- reaction Ru(EtCp)(dmpd)* → Ru(cyclo[C(CH2CH3)CCHCHCH])(dmpd)* + H* on Ru(10-15) precovered with 5.9 CO per nm², 1.69 nm² cell, dmpd: 2,4-dimethylpentadienyl: RPBE//rev-vdW-DF2 (remark: the barrier may be too high, as the path starts above the reactants' lowest state; any barrier to entering the layer is left out) apparent activation energy relative to the gas-phase reactant 2.46 eV